DFT results

[rev-vdW-DF2] CH3C(N)NCCH2* on Cu(111): shortest bond from adsorbate C to surface Cu = 2.03 Å, shortest bond from adsorbate N to surface Cu = 1.92 Å, longest C-C bond length within the adsorbate = 1.50 Å, longest C-N bond length within the adsorbate = 1.34 Å
[r2SCAN+rVV10] HfCp2Me2 adsorbed on bare Cu2O(111), coverage 0.81 per nm², intact (remark: the surface is metastable, as it has a lower form; at best metastable, as a reacted form is lower in r2SCAN+rVV10): shortest bond from adsorbate C to surface Cu = 2.13 Å, shortest bond from adsorbate H to surface Cu = 1.87 Å, largest change in Hf-C bond length on adsorption = 0.075 Å, largest change in C-H bond length on adsorption = 0.020 Å